Simulation summary

With HSE12s, we obtain for the (010) surface of Ba2SrAl2As4 in C2/m (6.2-Å-thick slab) a calculated band gap of 0.5 eV.